AgAu5CdPt (space group Immm, no. 71)
functional: r2SCAN+rVV10
remark: doubtful: it includes the strain energy of another functional's geometry
energy of mixing from Pt2AgAu5 and Cd2AgAu5 in the I4/mmm structure: -3.734 meV/atom